First-principles data

Crystal; Space group; Method; Result
TiRhAl; P63/mmc, no. 194; DFT-r2SCAN; "field gradient Vzz (Al) 1.71 ×10²¹ V/m²; field gradient's asymmetry (Al) 0.01; quadrupole coupling size (Al) 6.07 MHz; highest NQR line (Al) 1.82 MHz"
Sc6In2N; Fm-3m, no. 225; DFT-r2SCAN; "field gradient Vzz (Sc) -4.51 ×10²¹ V/m²; field gradient's asymmetry (Sc) 0.00; quadrupole coupling size (Sc) 24.0 MHz; highest NQR line (Sc) 5.14 MHz; field gradient Vzz (In) 0.00 ×10²¹ V/m²; field gradient Vzz (N) 0.00 ×10²¹ V/m²"
ilmenite-type lithium metaarsenate; R-3, no. 148; DFT-r2SCAN; "field gradient Vzz (Li) 0.069 ×10²¹ V/m²; field gradient's asymmetry (Li) 0.00; quadrupole coupling size (Li) 0.066 MHz; highest NQR line (Li) 0.033 MHz; field gradient Vzz (As) 1.52 ×10²¹ V/m²; field gradient's asymmetry (As) 0.00"
La2Pt4Ge3P; P-4m2, no. 115; DFT-r2SCAN; "field gradient Vzz (La) 1.81 ×10²¹ V/m²; field gradient's asymmetry (La) 0.82; quadrupole coupling size (La) 9.02 MHz; highest NQR line (La) 1.79 MHz; field gradient Vzz (P) -2.82 ×10²¹ V/m²; field gradient's asymmetry (P) 0.00"
ammonium hexachloropalladate(IV) ((NH4)2PdCl6); Fm-3m, no. 225; r²SCAN+rVV10; "field gradient Vzz (Cl) 26.9 ×10²¹ V/m²; field gradient's asymmetry (Cl) 0.00; quadrupole coupling size (Cl) 53.1 MHz; highest NQR line (Cl) 26.5 MHz"
Pb3SnTe4; P4/mmm, no. 123; r²SCAN+rVV10; "field gradient Vzz (Sn) -0.25 ×10²¹ V/m²; field gradient's asymmetry (Sn) 0.00"
InAlP2S8; P222, no. 16; r²SCAN+rVV10; "field gradient Vzz (In) -9.60 ×10²¹ V/m²; field gradient's asymmetry (In) 0.21; quadrupole coupling size (In) 179 MHz; highest NQR line (In) 29.8 MHz; field gradient Vzz (Al) -1.25 ×10²¹ V/m²; field gradient's asymmetry (Al) 0.74"
YRuZn; Imma, no. 74; DFT-r2SCAN; "field gradient Vzz (Y) -2.43 ×10²¹ V/m²; field gradient's asymmetry (Y) 0.30; field gradient Vzz (Ru) -5.17 ×10²¹ V/m²; field gradient's asymmetry (Ru) 0.23; quadrupole coupling size (Ru) 57.5 MHz; highest NQR line (Ru) 17.1 MHz"
Fe3PdN; Pm-3m; DFT-r2SCAN; "field gradient Vzz (Fe) -4.94 ×10²¹ V/m²; field gradient's asymmetry (Fe) 0.00; field gradient Vzz (Pd) 0.00 ×10²¹ V/m²; field gradient Vzz (N) 0.00 ×10²¹ V/m²"
LiLuW2O8; P2/c; DFT-r2SCAN; "field gradient Vzz (Li) 0.09 ×10²¹ V/m²; field gradient's asymmetry (Li) 0.83; quadrupole coupling size (Li) 0.087 MHz; highest NQR line (Li) 0.048 MHz; field gradient Vzz (Lu) 12.6 ×10²¹ V/m²; field gradient's asymmetry (Lu) 0.72"
Cs3(SeO4)F; I4/mcm, no. 140; DFT-r2SCAN; "field gradient Vzz (F) 0.48 ×10²¹ V/m²; field gradient's asymmetry (F) 0.00"
Zr3Mn8Al; P3m1, no. 156; DFT-r2SCAN; "field gradient Vzz (Al) -0.96 ×10²¹ V/m²; field gradient's asymmetry (Al) 0.92; quadrupole coupling size (Al) 3.40 MHz; highest NQR line (Al) 0.912 MHz"
NaAuS2; P21/c, no. 14; DFT-r2SCAN; "field gradient Vzz (Na) -0.79 ×10²¹ V/m²; field gradient's asymmetry (Na) 0.65; quadrupole coupling size (Na) 1.98 MHz; highest NQR line (Na) 1.06 MHz"
YScAg2; P4/mmm, no. 123; DFT-r2SCAN; "field gradient Vzz (Y) 1.66 ×10²¹ V/m²; field gradient's asymmetry (Y) 0.00; field gradient Vzz (Sc) -0.41 ×10²¹ V/m²; field gradient's asymmetry (Sc) 0.00; quadrupole coupling size (Sc) 2.17 MHz; highest NQR line (Sc) 0.466 MHz"
Sc4HfZr3; C2/m, no. 12; DFT-r2SCAN; "field gradient Vzz (Hf) 13.4 ×10²¹ V/m²; field gradient's asymmetry (Hf) 0.21; quadrupole coupling size (Hf) 1088 MHz; highest NQR line (Hf) 232 MHz"
Cu2Au3; C2/m, no. 12; DFT-r2SCAN; "field gradient Vzz (Cu) 0.72 ×10²¹ V/m²; field gradient's asymmetry (Cu) 0.45; quadrupole coupling size (Cu) 3.83 MHz; highest NQR line (Cu) 1.98 MHz"